* Bi4 Sc5 Te1 (100) surface in I4/m, no. 87, 9.3-Å-thick slab: r²SCAN calculated band gap 0.00 eV